Formula  System  Theory  Remark  Result
glassy SiO2  one Kr atom, passing through a ring of 7 Si and 7 O at one periodic cell's bottleneck, centred 2.11 Å from the nearest atom of the undisturbed structure, closest contact 2.77 Å between Kr of the gas and O of the glass  PBE0-D3(BJ) on r2SCAN+rVV10 geometries  not checked against measurements; a learned potential made the glass  permeation barrier (highest point on the lowest-barrier path through the glass, relative to the free gas) 1.52 eV; diffusion barrier (highest point on the lowest-barrier path through the glass, relative to the lowest-energy site) 1.74 eV
a-C:H network whose H atomic fraction is 36% (represented by C96H54)  one Ar atom, passing through the 24-membered carbon ring at one cell's bottleneck, centered 1.72 Å from the nearest atom of the glass before gas insertion, closest approach Ar to H 2.09 Å  rev-vdW-DF2 on r2SCAN+rVV10 geometries  not checked against measurements; the glass is a bond-switching model  permeation barrier (highest point on the lowest-barrier path through the glass, relative to the free gas) 1.68 eV; diffusion barrier (highest point on the lowest-barrier path through the glass, relative to the lowest-energy site) 1.93 eV
porous organosilicate glass (SiCOH) with two methyl groups to three Si (modelled as Si27C18O45H54)  one HF molecule, at one cell's bottleneck, centred 2.26 Å from the nearest atom of the undisturbed glass, closest contact H to H 2.10 Å  rev-vdW-DF2 on r2SCAN+rVV10 geometries  not checked against measurements; the glass is a bond-switching model; one of the path's saddles is unconfirmed, so the barrier may be too low; a lower path may be missing  permeation barrier (highest point on the lowest-barrier path through the glass, relative to the free gas) -0.23 eV; diffusion barrier (highest point on the lowest-barrier path through the glass, relative to the lowest-energy site) 0.27 eV
amorphous SiOCN with 11% H (modelled as Si40O40N18C10H14)  one Kr atom, at one cell's bottleneck, in a ring of 8 Si, 1 C, 2 N and 5 O atoms, centred 2.12 Å from the nearest atom of the undisturbed glass, closest contact Kr to H 2.40 Å  rev-vdW-DF2 on r2SCAN+rVV10 geometries  not checked against measurements; the glass is a bond-switching model  permeation barrier (highest point on the lowest-barrier path through the glass, relative to the free gas) 0.91 eV; diffusion barrier (highest point on the lowest-barrier path through the glass, relative to the lowest-energy site) 1.14 eV
organosilicate glass (SiCOH) with one methyl group to three Si (modelled as Si30C10O55H30)  one NH3 molecule, at one cell's bottleneck, centred 2.13 Å from the nearest atom of the undisturbed glass, closest contact H to O 1.85 Å  r2SCAN+rVV10  not checked against measurements; the glass is a bond-switching model; what the saddle joins is unconfirmed; a lower path may be missing; the top is approximate, as no saddle converged  permeation barrier (highest point on the lowest-barrier path through the glass, relative to the free gas) 0.08 eV; diffusion barrier (highest point on the lowest-barrier path through the glass, relative to the lowest-energy site) 0.54 eV; zero-point vibrational energy correction to the permeation barrier height 0.09 eV
Si28B6P4O75 model of BPSG with three B and two P for every 14 Si  one Ne atom, bottleneck in one cell, ring of 4 Si + 1 B + 2 P + 7 O, center 2.02 Å from the closest atom of the pristine glass, closest contact d(Ne–O) = 2.41 Å  rev-vdW-DF2 on r2SCAN+rVV10 geometries  not checked against measurements; the glass is a bond-switching model; the top is approximate, as no saddle converged  permeation barrier (highest point on the lowest-barrier path through the glass, relative to the free gas) 0.64 eV; diffusion barrier (highest point on the lowest-barrier path through the glass, relative to the lowest-energy site) 0.74 eV
amorphous hydrogenated silicon nitride (SiN:H) with 20 atomic percent hydrogen (simulation cell Si44N62H26)  one CO molecule, one amorphous cell, at the diffusion path's bottleneck, nearest atom 1.47 Å from its center in the gas-free matrix, minimum penetrant–matrix distance C–H 1.99 Å  r2SCAN on r2SCAN+rVV10 geometries  not checked against measurements; the glass is a bond-switching model; for the intact gas, which may also react with the glass; what the saddle joins is unconfirmed  permeation barrier (highest point on the lowest-barrier path through the glass, relative to the free gas) 3.51 eV; diffusion barrier (highest point on the lowest-barrier path through the glass, relative to the lowest-energy site) 3.00 eV
amorphous SiBCN with 8% H (modelled as Si28B24N54C8H10)  one H2O molecule, at one cell's bottleneck, in a ring of 3 Si, 4 B, 1 C and 6 N atoms, centred 1.63 Å from the nearest atom of the undisturbed glass, closest contact H to N 1.64 Å  r2SCAN on r2SCAN+rVV10 geometries  not checked against measurements; the glass is a bond-switching model; for the intact gas, which may also react with the glass  permeation barrier (highest point on the lowest-barrier path through the glass, relative to the free gas) 1.01 eV; diffusion barrier (highest point on the lowest-barrier path through the glass, relative to the lowest-energy site) 1.54 eV
a-SiCN:H with 21 at.% H (modeled as Si46N32C26H28)  one N2 molecule, at the diffusion bottleneck of one model cell, within a ring of 9 silicon, 4 carbon and 5 nitrogen atoms, centred 1.38 Å from the nearest atom of the undistorted glass, with a closest contact of 1.92 Å between N and H  rev-vdW-DF2 on r2SCAN+rVV10 geometries  not checked against measurements; the glass is a bond-switching model; for the intact gas, which may also react with the glass  permeation barrier (highest point on the lowest-barrier path through the glass, relative to the free gas) 2.55 eV; diffusion barrier (highest point on the lowest-barrier path through the glass, relative to the lowest-energy site) 2.29 eV
glassy Al2SiO5  one He atom, one amorphous cell, at its Al3Si3O6 ring bottleneck, nearest atom 1.71 Å from the center in the gas-free matrix, minimum penetrant–matrix distance He–O 2.24 Å  r2SCAN on r2SCAN+rVV10 geometries  not checked against measurements; a learned potential made the glass  permeation barrier (highest point on the lowest-barrier path through the glass, relative to the free gas) 0.76 eV; diffusion barrier (highest point on the lowest-barrier path through the glass, relative to the lowest-energy site) 0.68 eV
glassy Si4O5N2  one triplet O2 molecule, at the bottleneck of one cell, ring of 8 Si, 3 N and 5 O atoms, centered 1.96 Å from the nearest atom of the unperturbed glass, shortest contact O–O 2.42 Å  PBE0-D3(BJ) on r2SCAN+rVV10 geometries  not checked against measurements; a learned potential made the glass; the search can miss sites where the gas takes an electron or reacts  permeation barrier (highest point on the lowest-barrier path through the glass, relative to the free gas) 0.92 eV; diffusion barrier (highest point on the lowest-barrier path through the glass, relative to the lowest-energy site) 1.00 eV
amorphous SiOC (9 at.% C, no H, modeled as Si42C10O64)  one CO2 molecule, one amorphous cell, at the diffusion path's bottleneck, nearest atom 2.83 Å from its center in the gas-free matrix, minimum penetrant–matrix distance C–O 2.84 Å  PBE0-D3(BJ) on r2SCAN+rVV10 geometries  not checked against measurements; the glass is a bond-switching model; for the intact gas, which may also react with the glass; one of the path's saddles is unconfirmed, so the barrier may be too low  permeation barrier (highest point on the lowest-barrier path through the glass, relative to the free gas) -0.25 eV; diffusion barrier (highest point on the lowest-barrier path through the glass, relative to the lowest-energy site) 0.13 eV
glassy Zr2Al2O7  one He atom  rev-vdW-DF2 on r2SCAN+rVV10 geometries  not checked against measurements; a learned potential made the glass  5-cell median of the bottleneck energy on the easiest permeation path through the glass, relative to the permeant in vacuum 2.00 eV; median diffusion barrier over 5 cells (highest point on the lowest-barrier path through the glass, relative to the lowest-energy site) 1.74 eV
glassy InGaZnO4  one H2 molecule, bottleneck in one cell, ring of 2 Ga + 1 In + 2 Zn + 5 O, center 1.55 Å from the closest atom of the pristine glass, closest contact d(H–O) = 1.86 Å  r2SCAN on r2SCAN+rVV10 geometries  not checked against measurements; a learned potential made the glass; bonds of the glass change; for the intact gas, which may also react with the glass  permeation barrier (highest point on the lowest-barrier path through the glass, relative to the free gas) 1.87 eV
hydrogenated amorphous silicon carbonitride (SiCN:H) with 39% H (modelled as Si36N22C28H54)  one NH3 molecule  r2SCAN+rVV10  not checked against measurements; the glass is a bond-switching model; in some cells a lower path may be missing  5-cell median of the bottleneck energy on the easiest permeation path through the glass, relative to the permeant in vacuum 0.21 eV; median ZPE-corrected permeation barrier over 5 cells, from the free gas to the highest point of the easiest path through the amorphous network 0.30 eV; median diffusion barrier over 5 cells (highest point on the lowest-barrier path through the glass, relative to the lowest-energy site) 0.90 eV; median ZPE-corrected diffusion barrier over 5 cells, from the most stable site to the highest point of the easiest path through the amorphous network 0.92 eV
P-doped silica glass (PSG, atomic P/Si = 1/8, Si32P4O74 supercell)  one H2O molecule  r2SCAN on r2SCAN+rVV10 geometries  not checked against measurements; the glass is a bond-switching model; in some cells a lower path may be missing, or one of the path's saddles is unconfirmed, so the barrier may be too low  5-cell median of the bottleneck energy on the easiest permeation path through the glass, relative to the permeant in vacuum 0.34 eV; median diffusion barrier over 5 cells (highest point on the lowest-barrier path through the glass, relative to the lowest-energy site) 0.79 eV